Task: estimate the GGA-PBEsol result for the (100) surface of ZrTiN (Cmmm) (10.4 Å film).
Answer: calculated band-gap energy 0.0 eV

Q: What does GGA-PBEsol give for Cu2TlSe2 (101) (I4/mmm) (t_film = 11.0 Å)?
A: The γ_surf is 0.4 J/m^2.

Experimentally, Co (Fm-3m) has a mean surface energy of 1.95 J/m² (solid at melting point).
Q: What does MEAM (force field) give for fcc Co (001) (t_film = 8.8 Å)?
A: The γ_surf is 2.3 J/m^2.

Q: What does GGA-PBEsol give for EuPtAlGa2 (C2)?
A: The mean density of states in a window of roughly ±0.4 eV centred on E_F is 1.043 states/eV per atom, the near-E_F spin polarization is 61.04 %, the largest atomic spin magnetic moment is 6.651 μB and the mixing energy relative to EuPtGa3 and EuPtAl3 in the I4mm structure is -34.00 meV per atom.

Q: What does GGA-PBEsol give for a (10-10) film of Sc2GaN3 (about 8 Å thick ({211} on the underlying cubic axes), with Bi for the outermost Sc)?
A: The ionisation energy is 4.2 eV.

Task: estimate the PBE+D3 result for the (110) surface of LaO (Fm-3m) (9.0 Å film) (remark: doubtful: it includes the strain energy of another functional's geometry).
Answer: γ_surf 1.7 J/m^2

Q: What does HSE give for a Ba_Sr center in SrPb3S2Se2 (R-3m) (1-in-4 replacement)?
A: The calculated largest energy gap near the Fermi level is 1.250 eV and the calculated HOMO-LUMO energy gap ΔE_HL is 1.250 eV.

Task: estimate the GGA-PBEsol result for CaV2O6 (010) (C2/m) (t_film = 7.3 Å).
Answer: conduction band minimum below the vacuum level 4.4 eV

Task: estimate the LDA result for the (100) surface of Cd2SSe (P4/nmm) (4.0 Å film) (remark: doubtful: it includes the strain energy of another functional's geometry).
Answer: γ_surf 0.5 J/m^2

Task: estimate the GGA-PBE result for FeCl2 (100) (P42/mnm) (t_film = 8.9 Å) (remark: not the ground state).
Answer: near-E_F spin polarization -100 % and largest atomic spin magnetic moment 3.456 μB

Task: estimate the GGA-PBE result for the (110) surface of IrPtAl2 (P4/mmm) (4.1 Å film).
Answer: work function 4.9 eV

Task: estimate the LDA result for a V_Ti^× center in hexagonal close-packed Ti (cell size N_atoms = 36).
Answer: mean density of states in a window of roughly ±0.4 eV centred on E_F 1.375 states/eV per atom

Q: What does rev-vdW-DF2 give for a sheet of BN (P-6m2) (3 layers thick)?
A: The mean NN distance is 1.449 Å, the z_max − z_min of the atomic positions is 6.542 Å and the average interlayer spacing is 3.271 Å.

Q: What does GGA-PBEsol give for a V_Sn^× center (site 2 of 3) in SnSiC2 (P3m1) (cell size N_atoms = 36) (remark: doubtful)?
A: The maximum host-atom displacement Δr_max is 0.091 Å.

Experimentally, Ga2O3 (R-3c) has a = 4.982, c = 13.433 Å (α (corundum)) and a density of 6.44 g/cm³ (alpha).
Q: What does GGA-PBEsol give for α-Ga2O3 (R-3c)?
A: The lattice parameter a is 5.006 Å, the c-axis lattice parameter is 13.46 Å, the volumetric mass density is 6.394 g/cm^3, the mean NN distance is 1.932 Å and the mean bond length at the Ga site for 6-fold coordination is 2.006 Å.

Task: estimate the PET-OMat-S (machine-learned potential) result for Rh2CoNiAl4 (P4/mmm).
Answer: average volume per atom 13 Å3/atom

In experiments on TaC (phase not stated), the mean surface energy is 1.29 J/m² (1373 K).
Task: estimate the GGA-PBE result for zinc blende TaC (110) (t_film = 11.9 Å) (remark: doubtful: it includes the strain energy of another functional's geometry).
Answer: γ_surf 2.3 J/m^2

Task: estimate the LDA result for RuB2 (100) (Pmmn) (t_film = 7.1 Å) (remark: doubtful: it includes the strain energy of another functional's geometry).
Answer: γ_surf 3.4 J/m^2

Q: What does GGA-PBEsol give for CdTa2O6 (C2/m)?
A: The enthalpy of formation is -2.5 eV atom⁻¹.

Q: What does GGA-PBEsol give for a V_Ge^× center in Mg2GeSiO6 (R3) (cell size N_atoms = 40)?
A: The average nearest-neighbor outward relaxation at the defect site is 0.192 Å and the maximum host-atom displacement Δr_max is 0.324 Å.

Q: What does GGA-PBEsol give for a V_O^× center in ReO3-type WO3 (32-atom host supercell, O-rich regime)?
A: The defect formation enthalpy ΔH_f is 3.5 eV.

Task: estimate the vdW-DF-cx result for a Mg_Zn^× center (site 2 of 4) in MgZnO2 (P3m1) (48-atom simulation cell, with respect to the elemental phases) (remark: doubtful: it includes the strain energy of another functional's geometry).
Answer: defect formation enthalpy ΔH_f -2.4 eV

Task: estimate the r²SCAN result for Sn6Ge5Si (P1).
Answer: mean density of states in a window of roughly ±0.4 eV centred on E_F 0.066 states/eV per atom

Task: estimate the LDA result for diamond cubic Si (001) (hydrogen-terminated film, 4.1 Å thick).
Answer: ionisation energy 5.7 eV